According to DFT-PBE, SnGe2Si in Cm (-3% uniaxial strain along [100]) has a maximum first-shell Si–neighbour separation r_max of 2.637 Å and a mean ε_trans of 0.609 %.
At the MACE-MPA-0 (machine-learned potential) level, Pt₆ZrSi₆ in P6/mmm, hexagonal shows a formation enthalpy of -0.43 eV per atom.